DFT results

Crystal & Symmetry & Case & Functional & Remark & Result \\
\hline
HgK2P2Rb2 & No. 166 & Al-on-Hg substitution, 1-in-4 replacement & Hartree-Fock & - & largest single-site spin moment (m_max) 0.022 Bohr magnetons \\
Cs3O4Tc & No. 121 & - & vdW-DF2 & doubtful: it includes the strain energy of another functional's geometry & formation energy -1.92 eV atom⁻¹ \\
S2Se3TeZr3 & - & neutral Zr vacancy (next to 4 S and 2 Se) in a sheet, 27-atom host supercell, chemical potentials taken from the elemental phases & r²SCAN+SOC & doubtful: it includes the strain energy of another functional's geometry & defect formation enthalpy ΔHf 6.45 eV \\
Sc6Se8Y & No. 139 & - & r²SCAN+SOC & - & density of states within about 0.4 eV of the Fermi energy 0.526 states/eV per atom \\
copper indium ditelluride & No. 122 & Ni-on-Cu substitution, 1-in-10 replacement & PBEsol+DMFT & - & largest lasting magnetic moment of any d shell in the paramagnetic regime 0.899 Bohr magnetons; maximum short-time (τ = 0) d-shell moment 1.042 Bohr magnetons \\
AlMg3Pt2Y3 (10-10) surface & No. 189 & 6.4 Å thin film & PET-OMAD-S (machine-learned potential) & - & surface energy σ 1.18 J/m^2 \\
RuTi3 (110) surface & No. 225 & 6.6 Å thin film & DFT (r2SCAN) & - & net magnetic moment μ 0.73 μ_B/atom \\
PdNi2Sn4 & C2/m & - & SG4 & - & calculated energy gap 0.00 eV \\
In2O5Sn (001) surface & No. 63 & 5.2 Å thin film & HSE12 & - & ionization energy 6.67 eV \\
Sr2Rh3Sb4 & Fmmm & - & DFT (PBEsol) & - & K0 60 GPa \\
Hf2Te6V & No. 2 & In-on-vanadium substitution, 1-in-4 replacement & hybrid DFT (HSE06) & - & density of states within about 0.4 eV of the Fermi energy 0.261 states/eV per atom; spin polarisation near the Fermi level 9.52 %; total magnetic moment per cell 5.255 Bohr magnetons; largest single-site spin moment (m_max) 2.091 Bohr magnetons \\
barium silicide & No. 212 & Ga-on-Si substitution, 1-in-16 replacement & MACE-MPA-0+D3(BJ) (machine-learned potential) & - & substitution energy E_sub -0.15 eV \\